Simulation summary

Task: estimate the r2SCAN+U result for tetragonal LaFe2PaO8 (space group I-4m2, no. 119).
Answer: magnetic moment 0.00 μB per atom

Q: What does DFT (r2SCAN) give for tetragonal Ta5Nb4Pt (space group P4/mmm, no. 123)?
A: The reflectance (450 nm) is 49 %, the reflectance (550 nm) is 56 %, the reflectance (633 nm) is 63 % and the reflectance (650 nm) is 64 %.